Calculated properties

[HSE06] BaMg2Ag2Ga2 in R-3m, (10-11) slab, film thickness 3.9 Å: DOS within ~0.2 eV of EF = 0.446 states/eV per atom
[r2SCAN] Ca2Pd3 in Cmce, (110) slab, film thickness 4.7 Å: DOS within ~0.2 eV of EF = 0.265 states/eV per atom
[rVV10] LaRhAsF in P4/nmm, (101) slab, film thickness 10.9 Å: DOS within ~0.2 eV of EF = 0.365 states/eV per atom
[r2SCAN+D3(BJ)-ATM] Ti4SnC2P in P-6m2, (11-20) slab, film thickness 6.3 Å: DOS within ~0.2 eV of EF = 0.656 states/eV per atom